At the r2SCAN + spin-orbit coupling level, hole carriers in ordered Cd0.25Zn0.75O [P3m1] (remark: The undoped crystal's own electrons and holes change the coefficient by 10 μV/K or more up to 10¹⁸ per cm³ at 600 K and up to 10¹⁹ at 900 K, and the second set's often at heavier doping and lower temperature too. Those values, of which some even have their sign reversed, hang on the gap, and on giving electrons and holes the same relaxation time. r2SCAN usually makes a gap too narrow. HSE06 gives these bands a gap of 1.70 eV) shows a Seebeck coefficient at 600 K (doping 1e+18 per cm³) of 304 μV/K, a Seebeck coefficient at 600 K (doping 1e+19 per cm³) of 528 μV/K, a Seebeck coefficient at 600 K (doping 1e+20 per cm³) of 337 μV/K and a Seebeck coefficient at 600 K (doping 1e+21 per cm³) of 146 μV/K.

At the HSE06 + spin-orbit coupling level, hole carriers in In3(BF4)F2 [Cmcm] shows a Seebeck coefficient at 600 K (doping 1e+18 per cm³) of 638 μV/K, a Seebeck coefficient at 600 K (doping 1e+19 per cm³) of 440 μV/K, a Seebeck coefficient at 600 K (doping 1e+20 per cm³) of 244 μV/K and a Seebeck coefficient at 600 K (doping 1e+21 per cm³) of 77 μV/K.